Compound, Symmetry, Method, Directionally averaged long-wavelength refractive index
ordered In₀.₅Sc₀.₅N, "P3m1, #156", DFT (PBEsol), 2.632